Calculated properties

crystal  symmetry  method  calculated direct band gap [eV]
tolovkite (IrSbS)  P213  evGW0@r2SCAN  2.026